Formula	Space group	Functional	net magnetization [μB/atom]
NpCa2O4	#55	r²SCAN	0.00
Cu2AsO4	#2	r²SCAN+U	0.00
Y7Fe2Se2	Imm2	r²SCAN	0.00
Mn5Co6Ga	Cmmm	r²SCAN	1.67
C10H8Cl2MnN2	#50	r²SCAN+rVV10	0.00
Sr3MnSb2O9	P-3m1	r²SCAN+U	0.00
Ni2CoLa	#166	r²SCAN	0.00
MgAg2F8	#14	r²SCAN	0.00
V5CrFe4	P4/mmm	r²SCAN	0.28
Pu2SrCs3O9	#8	r²SCAN	0.00
Co5Ir3	Cmmm	r²SCAN	1.57
Ba5Mn3O12Cl	P63/m	r²SCAN+U	0.10
NpBa2KO5	#71	r²SCAN	0.00
FeSe3O9	#9	r²SCAN+U	0.00
AmAgBr6	#12	r²SCAN+rVV10	0.00
V2NiCu	P4/mmm	r²SCAN	0.00
MoV2K3O8	#164	r²SCAN+U	0.00
Sr2CaBi2Cu2O8	Ccc2	r²SCAN+rVV10	0.00
OsMg2Li3O6	#12	r²SCAN	0.00
U2AgTl3Te6	#12	r²SCAN+rVV10	0.33
MnMoNbTa	#216	r²SCAN	0.16
Zn4Ti3	#176	r²SCAN	0.15
Al2Cu2PdCoTi2	#115	r²SCAN	0.00
CdCuAg2Cl6	#1	r²SCAN	0.00
UGa3I7	#8	r²SCAN+U	0.18
Pt5Fe4V	#123	r²SCAN	0.00
CrY3B7	#63	r²SCAN	0.00
MnZrBr6	P-31c	r²SCAN+U+rVV10	0.00
Mn2AgTl3Br9	#164	r²SCAN+U+rVV10	0.60
Zn5Y6	#71	r²SCAN	0.03
GaAuV4	#65	r²SCAN	0.00
Sr2FeRuO6	Fm-3m	r²SCAN+U	0.00